Simulation summary

diamond cubic Si (Fd-3m), arsenic-fluorine pair (As<sub>Si</sub>–F<sub>i</sub>), charge +1, spin 1/2, about Cs symmetry, nucleus: Si with 3 Si at 2.34 to 2.35 Å and 1 As at 2.39 Å, 3.44 Å from the atom with the most spin by DD-PBE0 on HSE06 geometries (remark: this charge is never the stable one; probably depends on the cell's size) → atomic spin population (Voronoi partitioning) 0.022 electrons